Simulation summary

* C54 TiSi₂ [Fddd], +2% biaxial strain in the (001) plane: LDA (remark: doubtful) strain energy 10.78 meV/atom